Crystal	Symmetry	Case	expt.	Method	Remark	Result
Sr$_{2}$MnSi$_{2}$O$_{7}$	#113	-	-	r2SCAN+U	-	magnetic moment 0.00 μB/atom
In$_{3}$CrO$_{6}$	#148	temperature: 300	-	Boltzmann equation in PET-OMat, on a structure that the potential relaxed and DFT didn't	without scattering by spins	mean phonon thermal conductivity κ$_{ph}$ at 300 K from the Peierls-Boltzmann equation with a learned interatomic potential 11.08 W/m-K; lattice thermal conductivity along the most conductive direction at 300 K from the Boltzmann transport equation with a machine-learned potential 11.86 W/m-K; κ$_{L}$ along the lowest-κ direction at 300 K (MLIP, BTE) 9.53 W/m-K; max-to-min anisotropy ratio of the phonon thermal conductivity at 300 K from BTE calculations with a machine-learned force field 1.24; mean lattice contribution to the thermal conductivity at 300 K with all elements monoisotopic (Boltzmann equation, machine-learnt potential) 11.09 W/m-K; lattice contribution to the a-axis thermal conductivity at 300 K (MLFF + BTE) 11.86 W/m-K
tetradymite-type Bi$_{2}$Te$_{2}$Se	#166	temperature: 300, bands: hse06, carriers: holes, doping: 19	-	strained cells' levels (r2SCAN, without spin-orbit coupling)	-	valence-band deformation potential 4.5 eV
SiSeS	P21/c	-	SiSeS (phase not stated): density 2.63 g/cm³ (orthorhombic, shock-synthesised)	vdW-DF-cx	-	mass density 3.13 g/cm³; energy above the lowest-energy combination of other phases 7 meV per atom
La2PtO4	Cmce	gap: HSE06, wavelength: 193, thickness: 500	-	an independent-particle absorption spectrum (r2SCAN, shifted to HSE06's gap)	-	computed blueshift of the optical absorption onset from the electronic band gap 0.70 eV; refractive index at 193 nm 2.79; optical birefringence at 193 nm 0.197
Lu$_{2}$MoO$_{6}$	#15	-	-	r2SCAN	-	r2SCAN Boltzmann-transport lattice thermal conductivity κ$_{l}$ along the best-conducting direction at 300 K 3.27 W/m-K
stannite Cu2ZnSiTe4	I-42m	-	-	r2SCAN+rVV10, Reuss's bound at 300 K	-	vdW-corrected r2SCAN Reuss bound on the bulk modulus at T = 300 K 57.5 GPa
CdI2-type germanium diiodide	-	-	-	Boltzmann equation in r2SCAN+rVV10	-	r2SCAN BTE mode-averaged phonon linewidth normalized by frequency at 300 K 13.80 %